Within r2SCAN+rVV10 on rescaled r2SCAN geometries, the bound Ar–vacancy pair, with the vacancy on the Si site, in titanium disilicide (TiSi2) in No. 70 (Ar with 5 Ti and 9 Si neighbors) (remark: not checked against measurements; the small cell strains the interstitial, raising its energy) is found to have an E_b of interstitial Ar to the vacancy (no ZPE, E_b > 0 for attraction) of 4.75 eV and a vacancy trap binding energy for the argon interstitial (attraction positive, r2SCAN ZPVE included) of 4.75 eV.